Calculated properties

monoclinic hafnium oxide [P2_1/c], complex of a Ba-for-Hf substitution and a S-for-O substitution, defect charge +1, S = 1/2, O position (3 × Hf, d_avg = 2.08 Å), ~C1 point symmetry; DD-PBE0 on HSE06 geometries (remark: this charge is never the stable one); net spin on all the Ba atoms: 0.03 electrons; net spin on all the Hf atoms: 0.01 electrons; net spin on all the O atoms: 0.47 electrons; net spin on all the S atoms: 0.50 electrons